| compound | space group | case | functional | remark | result |
|---|---|---|---|---|---|
| wurtzite GaN | - | F_N-Ge_Ga associate | DFT-r2SCAN | - | lowest energy found relative to the nearest pair (charge +3, 3.23 Å apart) -0.65 eV; lowest energy found relative to the nearest pair (charge +3, 3.73 Å apart) -0.77 eV; lowest energy found relative to the nearest pair (charge +3, 3.74 Å apart) -0.77 eV; lowest energy found relative to the nearest pair (charge +3, 4.54 Å apart) -0.87 eV |
| diamond (C) | - | B_C-N_C associate | DFT-r2SCAN | - | lowest energy found relative to the nearest pair (charge 0, 2.52 Å apart) 1.24 eV; lowest energy found relative to the nearest pair (charge 0, 2.95 Å apart) 1.39 eV; lowest energy found relative to the nearest pair (charge 0, 3.56 Å apart) 1.51 eV |
| monoclinic HfO2 | P21/c | Mg on Hf's site next to Y on Hf's site | DFT-r2SCAN | - | lowest energy found relative to the nearest pair (charge -3, 4.54 Å apart) -0.06 eV |
| wurtzite AlN | - | Sc_Al-Zr_Al associate | DFT-r2SCAN | - | lowest energy found relative to the nearest pair (charge +1, 4.37 Å apart) 0.00 eV |
| β-N4Si3 | - | Al_Si-C_Si associate | DFT-r2SCAN | - | lowest energy found relative to the nearest pair (charge -1, 3.89 Å apart) 0.24 eV |
| ZB AsGa | - | Be_Ga-Cu_Ga associate | DFT-r2SCAN | - | lowest energy found relative to the nearest pair (charge -3, 5.67 Å apart) -0.18 eV |
| bixbyite In2O3 | - | F_O-Si_In associate | DFT-r2SCAN | - | lowest energy found relative to the nearest pair (charge +2, 3.83 Å apart) 0.64 eV; lowest energy found relative to the nearest pair (charge +2, 4.03 Å apart) 0.68 eV; lowest energy found relative to the nearest pair (charge +2, 4.28 Å apart) 0.58 eV; lowest energy found relative to the nearest pair (charge +2, 4.3 Å apart) 0.57 eV; lowest energy found relative to the nearest pair (charge +2, 4.31 Å apart) 0.59 eV; lowest energy found relative to the nearest pair (charge +2, 4.34 Å apart) 0.86 eV |
| monoclinic ZrO2 | P21/c | C on O's site next to Ge on Zr's site | DFT-r2SCAN | - | lowest energy found relative to the nearest pair (charge -2, 3.88 Å apart) 1.28 eV; lowest energy found relative to the nearest pair (charge -2, 4.05 Å apart) 1.56 eV; lowest energy found relative to the nearest pair (charge -2, 4.27 Å apart) 1.20 eV; lowest energy found relative to the nearest pair (charge -2, 4.4 Å apart) 1.32 eV; lowest energy found relative to the nearest pair (charge -2, 4.47 Å apart) 1.59 eV; lowest energy found relative to the nearest pair (charge -2, 4.52 Å apart) 1.22 eV |
| indium gallium zinc oxide (InGaZnO4) | P2/m | N_O-Sn_Ga associate, compositionally ordered alloy | DFT-r2SCAN | - | lowest energy found relative to the nearest pair (charge 0, 3.79 Å apart) 0.56 eV; lowest energy found relative to the nearest pair (charge 0, 3.92 Å apart) 0.58 eV; lowest energy found relative to the nearest pair (charge 0, 3.94 Å apart) 0.57 eV |
| zincblende GeSi | - | B_Ge-C_Si associate, compositionally ordered alloy | DFT-r2SCAN | B_Ge–C_Si(-1) can rearrange into a lower defect | lowest energy found relative to the nearest pair (charge -1, 4.6 Å apart) -0.63 eV |
| wurtzite OZn | - | Mg_Zn-S_O associate | DFT-r2SCAN | - | lowest energy found relative to the nearest pair (charge 0, 3.23 Å apart) -0.36 eV; lowest energy found relative to the nearest pair (charge 0, 3.79 Å apart) -0.33 eV; lowest energy found relative to the nearest pair (charge 0, 4.57 Å apart) -0.31 eV |
| rhombohedral AlLaO3 | - | V_O-V_O associate | DFT-r2SCAN | - | lowest energy found relative to the nearest pair (charge +4, 3.57 Å apart) 0.06 eV; lowest energy found relative to the nearest pair (charge +4, 4.03 Å apart) 0.07 eV; lowest energy found relative to the nearest pair (charge +4, 4.56 Å apart) 0.15 eV; lowest energy found relative to the nearest pair (charge +4, 4.74 Å apart) 0.15 eV; lowest energy found relative to the nearest pair (charge +4, 4.93 Å apart) 0.14 eV; lowest energy found relative to the nearest pair (charge +4, 5.36 Å apart) 0.17 eV |
| 4H-SiC | P63mc | As on Si's site next to Mg on Si's site | DFT-r2SCAN | - | lowest energy found relative to the nearest pair (charge -1, 4.36 Å apart) 0.17 eV |
| monoclinic Ga2O3 | - | Cl_O-Si_Ga associate | DFT-r2SCAN | - | lowest energy found relative to the nearest pair (charge +2, 3.3 Å apart) -0.77 eV; lowest energy found relative to the nearest pair (charge +2, 3.55 Å apart) -0.75 eV; lowest energy found relative to the nearest pair (charge +2, 4.29 Å apart) -0.78 eV; lowest energy found relative to the nearest pair (charge +2, 4.49 Å apart) -0.85 eV |
| periclase (MgO) | - | N_O-V_O associate | DFT-r2SCAN | - | lowest energy found relative to the nearest pair (charge +1, 4.21 Å apart) 0.44 eV |
| diamond-cubic Ge | - | In_Ge-Si_Ge associate | DFT-r2SCAN | - | lowest energy found relative to the nearest pair (charge -1, 4.01 Å apart) -0.04 eV; lowest energy found relative to the nearest pair (charge -1, 4.71 Å apart) -0.02 eV; lowest energy found relative to the nearest pair (charge -1, 5.68 Å apart) -0.02 eV |